Calculated properties

SrLa2PbO6 [R-3, rhombohedral] was studied in MACE-MPA-0 (machine-learned potential), where its C44 equals 31.43 GPa, its polycrystalline Poisson's ratio ν (Hill average) equals 0.285, its longitudinal acoustic velocity (polycrystalline average) equals 4.678 km/s, its speed of sound (shear waves, polycrystal) equals 2.567 km/s and its ΘD (elastic) equals 329.5 K.